First-principles data

Crystal & Symmetry & System & Method & net spin moment [μB/atom] \\
\hline
RuIr₄Co₃ & P4/mmm, tetragonal & (110) surface, d_slab = 5.6 Å & N12 & 0.6 \\
ZrTi₄Co & P4/mmm, tetragonal & (110) surface, d_slab = 6.3 Å & HSE06 & 0.3 \\